Simulation summary

At the r²SCAN+rVV10 level, SiMe3F adsorbed on amorphous SiO2 with 4.1 OH per nm² (coverage 0.69 per nm², intact) (remark: one small patch, and a learned potential made the glass; the surface is metastable, as it has a lower form) shows a deformation energy of the surface of 0.04 eV, a deformation energy of the adsorbate of 0.03 eV, an interaction energy of the deformed adsorbate and surface of -0.92 eV and a nonlocal dispersion term of the adsorption energy of -0.38 eV.